Calculated properties

With r2SCAN+rVV10, we obtain for a T-phase (P42/nmc) ZrO$_2$ (100) film with 8 layers of metal ions and vacuum on both sides (indices for (a, b, c) = (3.6, 3.6, 5.2) Å, 3 HF(ads) per 37 Å² on each side) (remark: not checked against measurements; it may have no barrier to the lower form; only metastable) a relative energy (vs. this slab's lowest-energy structure found) of 35 meV per cation.